DFT results

Tl2Ga2AlSb5 (R3m)
functional: AM05
electronic density of states near the Fermi level (within about 0.2 eV): 0.070 states/eV per atom

TiIr2 (Cmmm)
functional: OFR2
electronic density of states near the Fermi level (within about 0.2 eV): 0.608 states/eV per atom

BaSc2Ag3 (P4/mmm), same cell size and shape as BaY2Ag3
functional: mBEEF
electronic density of states near the Fermi level (within about 0.2 eV): 0.830 states/eV per atom

Ge2Sn4SiC (Amm2), [100] axis strained by +1.6%, remaining dimensions unchanged
functional: r2SCAN+D3(BJ)-ATM
electronic density of states near the Fermi level (within about 0.2 eV): 0.163 states/eV per atom
strain-induced change in total energy: 1.996 meV per atom
uniaxial normal stress (compression negative): 1.649 GPa

RuNi2Al3 (P-3m1)
functional: DFT (r2SCAN)
electronic density of states near the Fermi level (within about 0.2 eV): 0.497 states/eV per atom
intraband plasma frequency ω_p (isotropic average): 5.149 eV
free-carrier plasma energy in the ab plane: 5.121 eV
bare c-axis plasma frequency ω_p,c: 5.204 eV
orientation-averaged ρλ product: 10.57 10⁻¹⁶ Ω m²
resistivity–mean free path product in the basal plane: 10.78 10⁻¹⁶ Ω m²

rhodium aluminide (RhAl) (P4/mmm), same cell size and shape as AgAl
functional: DFT (PBEsol)
electronic density of states near the Fermi level (within about 0.2 eV): 0.591 states/eV per atom
avg. Fermi velocity v_F: 5.616 10⁵ m/s
intraband plasma frequency ω_p (isotropic average): 6.384 eV
free-carrier plasma energy in the ab plane: 5.556 eV
bare c-axis plasma frequency ω_p,c: 7.779 eV
orientation-averaged ρλ product: 8.746 10⁻¹⁶ Ω m²

Cu5Al (Cmmm), same cell size and shape as Ni5Al
functional: DFT (PBEsol)
electronic density of states near the Fermi level (within about 0.2 eV): 0.286 states/eV per atom

Sc3PdC (I4/mcm)
functional: SCAN+rVV10
electronic density of states near the Fermi level (within about 0.2 eV): 0.945 states/eV per atom

La2Ge2Se (R-3m), strained +0.75% in shear between [0001] and [11-20]
functional: DFT (PBEsol)
electronic density of states near the Fermi level (within about 0.2 eV): 0.365 states/eV per atom
strain-induced change in total energy: 0.224 meV per atom
shear stress τ: 0.382 GPa

ScCu4Al (F-43m)
functional: hybrid DFT (HSE06)
electronic density of states near the Fermi level (within about 0.2 eV): 0.101 states/eV per atom
VRH shear modulus G: 62.60 GPa
Young's modulus (Voigt–Reuss–Hill average): 159.5 GPa
single-crystal elastic constant C11: 183.8 GPa
single-crystal elastic constant C12: 84.81 GPa
single-crystal elastic constant C44: 73.24 GPa

TaWMoAs3 (R3)
functional: DFT-LDA
electronic density of states near the Fermi level (within about 0.2 eV): 0.593 states/eV per atom

L12 Pt3In, [001] axis strained by +3.6%, remaining dimensions unchanged
functional: hybrid DFT (HSE06)
electronic density of states near the Fermi level (within about 0.2 eV): 0.625 states/eV per atom
avg. Fermi velocity v_F: 4.727 10⁵ m/s
strain-induced change in total energy: 18.00 meV per atom
uniaxial normal stress (compression negative): 9.289 GPa